Computed values

At the PET-OMAD-S (machine-learned potential) level, Cd2SnO4 (No. 12) shows an elastic Debye temperature of 288.0 K.

At the PET-MAD-S 1.6 (machine-learned potential) level, ScGa2AlN4 (Cmmm) shows a lowest optical phonon at the zone centre (negative if imaginary) of 146.0 cm⁻¹.

At the SevenNet-l3i5 (machine-learned potential) level, SrPbF6 (No. 148) shows an elastic constant C44 of 22.23 GPa, a Poisson's ratio (Hill average) of 0.156, a longitudinal speed of sound in a polycrystal of 2.510 km/s, a transverse speed of sound in a polycrystal of 1.603 km/s and an elastic Debye temperature of 192.9 K.

According to r²SCAN, CuRh2Al4 (No. 65) has a density of states within about 0.2 eV of the Fermi level of 0.348 states/eV per atom.